{"formula": "monoclinic Mo4SSe3Te4", "sg": "Pm, monoclinic", "case": "-0.8% uniaxial strain along [010]", "xc": "r2SCAN+rVV10", "longest Se–X distance (X = first-shell neighbor) [Å]": 2.566, "avg. transverse strain ε_T [%]": 0.153}
{"formula": "HgInGaSe4", "sg": "Aem2", "case": "at 1 GPa", "xc": "PBEsol", "longest Se–X distance (X = first-shell neighbor) [Å]": 2.670, "relative volume variation [%]": -2.676}
{"formula": "orthorhombic CdSSeZn", "sg": "Pmm2, orthorhombic", "case": "-1% biaxial strain in the (010) plane", "xc": "PBE", "longest Se–X distance (X = first-shell neighbor) [Å]": 2.642, "lattice strain Δd/d_0 of the (010) planes [%]": 0.881}
{"formula": "orthorhombic Ga2SeTe3Tl2", "sg": "Fmm2, orthorhombic", "case": "-1% biaxial strain in the (100) plane", "xc": "PBEsol", "longest Se–X distance (X = first-shell neighbor) [Å]": 2.458, "lattice strain Δd/d_0 of the (100) planes [%]": 0.489}
{"formula": "Cd3ZnS2Se2", "sg": "Pm", "case": "+1.5% uniaxial strain along [010]", "xc": "PBE", "longest Se–X distance (X = first-shell neighbor) [Å]": 2.675, "avg. transverse strain ε_T [%]": -0.493}
{"formula": "orthorhombic Cd3S5SeZn3", "sg": "Pmm2, orthorhombic", "case": "at 8 GPa", "xc": "PBEsol", "longest Se–X distance (X = first-shell neighbor) [Å]": 2.613, "relative volume variation [%]": -7.428}
{"formula": "monoclinic Mo4SSe5Te2", "sg": "Pm, monoclinic", "case": "-2.25% uniaxial strain along [010]", "xc": "PBE+D3(BJ)", "longest Se–X distance (X = first-shell neighbor) [Å]": 2.542, "avg. transverse strain ε_T [%]": 0.406}
{"formula": "In4Se3S", "sg": "Cm", "case": "-3% biaxial strain in the (100) plane", "xc": "PBE+D3(BJ)", "longest Se–X distance (X = first-shell neighbor) [Å]": 2.638, "lattice strain Δd/d_0 of the (100) planes [%]": 2.234}
{"formula": "orthorhombic Pb2SSe2Sn", "sg": "Immm, orthorhombic", "case": "+0.75% uniaxial strain along [100]", "xc": "PBEsol", "longest Se–X distance (X = first-shell neighbor) [Å]": 3.068, "avg. transverse strain ε_T [%]": -0.240}
{"formula": "SnTiO2Se", "sg": "Pmm2", "case": "at 15 GPa", "xc": "PBEsol", "longest Se–X distance (X = first-shell neighbor) [Å]": 2.719, "relative volume variation [%]": -17.70}
{"formula": "orthorhombic CuHfNaSe3", "sg": "Pnma, orthorhombic", "case": "+1.2% uniaxial strain along [001]", "xc": "PBEsol", "longest Se–X distance (X = first-shell neighbor) [Å]": 2.977, "avg. transverse strain ε_T [%]": -0.330}
{"formula": "monoclinic HfPtSe4", "sg": "P2/m, monoclinic", "case": "-1% biaxial strain in the (100) plane", "xc": "PBE+D3(BJ)", "longest Se–X distance (X = first-shell neighbor) [Å]": 2.661, "lattice strain Δd/d_0 of the (100) planes [%]": 0.876}
{"formula": "monoclinic HfS2Se2Zr", "sg": "Cm, monoclinic", "case": "+2.25% uniaxial strain along [001]", "xc": "PBE+D3(BJ)", "longest Se–X distance (X = first-shell neighbor) [Å]": 2.715, "avg. transverse strain ε_T [%]": -0.397}
{"formula": "orthorhombic AuCsSe", "sg": "Cmcm, orthorhombic", "case": "+3.6% uniaxial strain along [100]", "xc": "PBE", "longest Se–X distance (X = first-shell neighbor) [Å]": 2.452, "avg. transverse strain ε_T [%]": -0.321}
{"formula": "monoclinic Bi4Pb7Se13", "sg": "C2/m, monoclinic", "case": "-0.5% uniaxial strain along [100]", "xc": "PBEsol", "longest Se–X distance (X = first-shell neighbor) [Å]": 3.615, "avg. transverse strain ε_T [%]": 0.177}
{"formula": "monoclinic HgS4Se4Zn7", "sg": "Pm, monoclinic", "case": "-1% biaxial strain in the (001) plane", "xc": "PBE", "longest Se–X distance (X = first-shell neighbor) [Å]": 2.642, "lattice strain Δd/d_0 of the (001) planes [%]": 0.607}
{"formula": "SnPt3Se8", "sg": "C2/m", "case": "+2% biaxial strain in the (100) plane", "xc": "PBE+D3(BJ)", "longest Se–X distance (X = first-shell neighbor) [Å]": 2.736, "lattice strain Δd/d_0 of the (100) planes [%]": -3.114}
{"formula": "La2AuCuSe4", "sg": "Pma2", "case": "-2.4% biaxial strain in the (001) plane", "xc": "PBEsol", "longest Se–X distance (X = first-shell neighbor) [Å]": 2.971, "lattice strain Δd/d_0 of the (001) planes [%]": 2.930}
{"formula": "Hg2SSe", "sg": "Cm", "case": "+1.2% biaxial strain in the (001) plane", "xc": "PBEsol", "longest Se–X distance (X = first-shell neighbor) [Å]": 2.672, "lattice strain Δd/d_0 of the (001) planes [%]": -1.555}
{"formula": "Pt3TeSSe4", "sg": "Cm", "case": "at 2 GPa", "xc": "r2SCAN+D3(BJ)", "longest Se–X distance (X = first-shell neighbor) [Å]": 2.534, "relative volume variation [%]": -4.927}
{"formula": "monoclinic MoSe2Te2W", "sg": "P21/m, monoclinic", "case": "+0.75% uniaxial strain along [100]", "xc": "PBE+D3(BJ)", "longest Se–X distance (X = first-shell neighbor) [Å]": 2.551, "avg. transverse strain ε_T [%]": -0.263}
{"formula": "monoclinic Cd4SSe2Te", "sg": "Cm, monoclinic", "case": "-2% uniaxial strain along [010]", "xc": "PBE", "longest Se–X distance (X = first-shell neighbor) [Å]": 2.700, "avg. transverse strain ε_T [%]": 0.671}
{"formula": "orthorhombic Hg2S3SeZn2", "sg": "Pmm2, orthorhombic", "xc": "PBE", "longest Se–X distance (X = first-shell neighbor) [Å]": 2.672}
{"formula": "triclinic Se5Te", "sg": "P1, triclinic", "xc": "PBEsol", "longest Se–X distance (X = first-shell neighbor) [Å]": 2.643}